hybrid DFT (HSE06) predicts that Cu₂Pb₅Se₆ in #8 has a calculated Eg^dir of 1.01 eV, a calculated density of 7.61 g/cm3 and an energy relative to competing phases of 19 meV atom⁻¹. HSE06+D3 gives Ca₂CdSb₂ in #62 a calculated Eg^dir of 0.57 eV, a calculated electronic band gap Eg with SOC included of 0.42 eV, a calculated density of 5.25 g/cm3 and an energy relative to competing phases of -27 meV atom⁻¹. hybrid DFT (HSE06) gives O₄SbSc in #109 a calculated Eg^dir of 3.03 eV. hybrid DFT (HSE06) gives As₃In₅S₃ in #25 a calculated Eg^dir of 1.00 eV. hybrid DFT (HSE06) predicts that In₂SiTe in #122 has a calculated Eg^dir of 1.10 eV. r²SCANh gives Mn2Mo3O8 in P63mc a calculated Eg^dir of 2.18 eV and a calculated density of 5.91 g/cm3. As measured, Mn2Mo3O8 (P63mc) has a density of 5.75 g/cm³ (pycnometry). hybrid DFT (HSE06) gives Bi₂F₄O in #166 a calculated Eg^dir of 5.26 eV. hybrid DFT (HSE06) gives FGd₂HO₄TeY₂ in #119 a calculated Eg^dir of 2.42 eV, a calculated density of 6.56 g/cm3 and an energy relative to competing phases of 30 meV atom⁻¹. hybrid DFT (HSE06) predicts that InLuN₂ in #166 has a calculated Eg^dir of 2.84 eV and a calculated electronic band gap Eg with SOC included of 2.55 eV. HSEsol predicts that zinc-blende scandium phosphide has a calculated Eg^dir of 2.33 eV, a calculated density of 2.48 g/cm3 and an energy relative to competing phases of 613 meV atom⁻¹. In the lab, ScP (Fm-3m) shows a band gap of 1.1 eV and a density of 3.364 g/cm³ (X-ray). hybrid DFT (HSE06) gives As₄BCuGeSi in #82 a calculated Eg^dir of 0.55 eV. HSE06+D3 predicts that Br₂InRb in #62 has a calculated Eg^dir of 1.50 eV, a calculated electronic band gap Eg with SOC included of 1.48 eV, a calculated density of 4.17 g/cm3 and an energy relative to competing phases of 40 meV atom⁻¹. hybrid DFT (HSE06) predicts that wurtzite BeSe in P63mc has a calculated Eg^dir of 5.01 eV. When BeSe (zincblende, F-43m) is measured, the smallest direct gap is 5.5 eV (direct gap at zone centre). hybrid DFT (HSE06) predicts that Al₂Ge₂HgO₆ in #162 has a calculated Eg^dir of 3.24 eV, a calculated electronic band gap Eg with SOC included of 2.69 eV, a calculated density of 4.82 g/cm3 and an energy relative to competing phases of 36 meV atom⁻¹. hybrid DFT (HSE06) gives AgAl₂KTe₄ in #142 a calculated Eg^dir of 2.61 eV. hybrid DFT (HSE06) predicts that GeO₆Ti₂ in #136 has a calculated Eg^dir of 2.97 eV and a calculated electronic band gap Eg with SOC included of 2.97 eV. hybrid DFT (HSE06) predicts that Ca2SnO4 in Pbam has a calculated Eg^dir of 4.57 eV. As measured, it has a band gap of 5.05 eV. hybrid DFT (HSE06) predicts that Ba₃IrO₉Sc₂ in #164 has a calculated Eg^dir of 1.09 eV. hybrid DFT (HSE06) predicts that B₂CaO₆Ti in #148 has a calculated Eg^dir of 4.97 eV, a calculated density of 3.26 g/cm3 and an energy relative to competing phases of 16 meV atom⁻¹. HSE06+D3 predicts that AgBaLiSiTe₄ in #82 has a calculated Eg^dir of 0.76 eV, a calculated density of 5.57 g/cm3 and an energy relative to competing phases of 12 meV atom⁻¹. hybrid DFT (HSE06) predicts that BiSbTe₄ in #156 has a calculated Eg^dir of 0.79 eV. hybrid DFT (HSE06) predicts that AgBiO2 in Aem2 has a calculated Eg^dir of 1.93 eV. hybrid DFT (HSE06) gives AlGaRb₂Sn₄ in #9 a calculated Eg^dir of 0.84 eV. hybrid DFT (HSE06) gives AsCuLiP₃ in #2 a calculated Eg^dir of 1.62 eV. hybrid DFT (HSE06) predicts that ZnSi3P2 in I-4m2 has a calculated Eg^dir of 0.71 eV. hybrid DFT (HSE06) predicts that CdCu₄O₈Zn in #13 has a calculated Eg^dir of 1.81 eV. hybrid DFT (HSE06) predicts that CaO₂Ti in #194 has a calculated Eg^dir of 1.34 eV, a calculated density of 4.50 g/cm3 and an energy relative to competing phases of 204 meV atom⁻¹. hybrid DFT (HSE06) predicts that Be₁₃S₁₅Zn in #156 has a calculated Eg^dir of 1.60 eV. r²SCANh predicts that As₄Ga₂MgSi in #121 has a calculated Eg^dir of 1.69 eV, a calculated electronic band gap Eg with SOC included of 1.61 eV, a calculated density of 4.44 g/cm3 and an energy relative to competing phases of 15 meV atom⁻¹. hybrid DFT (HSE06) predicts that Ge₂O₅Zn in #51 has a calculated Eg^dir of 3.47 eV, a calculated density of 4.62 g/cm3 and an energy relative to competing phases of 58 meV atom⁻¹. r²SCAN+rVV10 gives magnesium indium sulfide in #74 a calculated Eg^dir of 1.56 eV. DFT (r2SCAN) predicts that strontium peroxide in #139 has a calculated Eg^dir of 3.48 eV.